PdGa5 on Si(110) by r2SCAN meta-GGA -> interfacial energy 0.57 J/m^2
As in place of Ge or Si at the interface of SiO2 on Si0.5Ge0.5(001), 1.62×10¹⁴ per cm² by HSE06 hybrid DFT (remark: includes band bending; an idealized interface; this method failed its lab check) -> upward shift of the SiO2 band edges relative to those of Si0.5Ge0.5 caused by the dopant -0.68 eV
c-BN(110) contacted by V by r2SCAN with HSE06 band edges (remark: this method failed its lab check) -> Schottky barrier Φn 2.99 eV, Schottky barrier Φp 2.79 eV
Fd-3m Fe3O4(111) grown on Pmmn Ag3Sn(100) by r2SCAN+rVV10 -> W_sep 1.34 J/m^2, shortest interatomic distance across the interface 2.70 Å, work function difference (Fe3O4 minus Ag3Sn) -0.95 eV
PtGe2(100)/Ge(001) interface with P substituted for Ge, 2D concentration of 1.55×10¹⁴ atoms per cm² by HSE06 hybrid DFT (remark: the Fermi level reaches a band edge; a coarse k-mesh; a lone dopant may differ; an idealized interface; the same calculation in r2SCAN failed its lab check) -> ΔSBH for electrons (doped − undoped) -0.02 eV
Pm-3m LaAlO3(110) grown on F-43m LiAlGe(110) by r2SCAN+rVV10 -> W_sep 1.42 J/m^2, shortest interatomic distance across the interface 1.80 Å, interfacial dipole energy -0.26 eV
AlAs(001) contacted by Zn by r2SCAN meta-GGA -> interfacial energy 0.62 J/m^2
Im-3m Fe(100) grown on Fm-3m MgO(100) by r2SCAN+rVV10 (remark: this method failed a lab check: work of separation) -> W_sep 2.01 J/m^2
Cmcm YGe(001) grown on Fm-3m Cs2PtCl6(100) by r2SCAN+rVV10 -> shortest interatomic distance across the interface 2.53 Å, interfacial dipole energy -1.09 eV
Al0.5Ga0.5As/GaP0.6875Sb0.3125 on GaAs0.8125P0.1875(001) by HSE06 + spin-orbit coupling -> electron barrier from Al0.5Ga0.5As into GaP0.6875Sb0.3125 0.053 eV, hole barrier from Al0.5Ga0.5As into GaP0.6875Sb0.3125 -0.468 eV, computed Eg(Al0.5Ga0.5As) 1.890 eV, computed Eg(GaP0.6875Sb0.3125) 1.475 eV
I-42d ZnGeAs2(100) grown on P-4m2 AlGaAs2(001) [zincblende (100)], fit 3 by r2SCAN+rVV10 -> shortest interatomic distance across the interface 2.40 Å
α-Ga2O3(11-20) contacted by Ti5Ge3 by r2SCAN with HSE06 band edges (remark: this method failed its lab check) -> Schottky barrier Φn 0.50 eV, Schottky barrier Φp 4.13 eV
Cmcm TiSi2(010) on P4/nmm PbClF(001) by r2SCAN+rVV10 -> shortest interatomic distance across the interface 2.61 Å, interfacial dipole energy -0.83 eV
I-42d CuAlSe2(101)/R-3m YOF(0001) heterojunction by r2SCAN+rVV10 with HSE06 band edges -> hole barrier from CuAlSe2 into YOF 3.18 eV, electron barrier from YOF into CuAlSe2 -1.17 eV
F-43m CuBr(110) on Fd-3m Ge(110) by r2SCAN+rVV10 -> W_sep 1.00 J/m^2, shortest interatomic distance across the interface 2.28 Å, dipole at the interface 0.01 eV
VZn3 on GaN(10-10) by r2SCAN with HSE06 band edges (remark: this method failed its lab check) -> Schottky barrier Φn 1.27 eV, Schottky barrier Φp 1.88 eV
Fm-3m TiN(100) grown on P63/mmc V2AlC(0001) by r2SCAN+rVV10 -> W_sep 3.08 J/m^2, shortest interatomic distance across the interface 2.08 Å, work function difference (TiN minus V2AlC) -2.07 eV
Pm-3m MgAg(100) grown on Cccm SrGa2Te4(010) by r2SCAN+rVV10 (remark: this method failed a lab check: work of separation) -> W_sep 0.62 J/m^2
Si(110) contacted by NiSi, with segregated Ti by r2SCAN meta-GGA -> interfacial energy 0.93 J/m^2
c-BN(001) contacted by VIr3 by r2SCAN meta-GGA -> interfacial energy 4.22 J/m^2
K(110) on Ti2N(110) (anti-rutile structure) by r2SCAN+rVV10 -> W_sep 0.98 J/m^2, work of adhesion (capped at twice the metal surface energy) 0.26 J/m^2, contact angle 0 deg, interfacial separation 2.30 Å
R3m InGaZnO4(11-20)/P42/ncm AuI(001) heterojunction by r2SCAN+rVV10 with HSE06 band edges -> hole barrier from InGaZnO4 into AuI -1.76 eV, electron barrier from AuI into InGaZnO4 -0.88 eV
monolayer arsenene on Td-WTe2 by r2SCAN+rVV10 -> unrelaxed work of separation W_sep 0.265 J/m^2, interfacial spacing 3.24 Å, WF of the contact 4.711 eV, sheet-induced vacuum level shift 0.060 eV
CdPSe3 on ZrNI by r2SCAN+rVV10 -> binding energy Eb 13.56 meV Å⁻², interlayer spacing 3.672 Å, interface dipole potential step 0.018 eV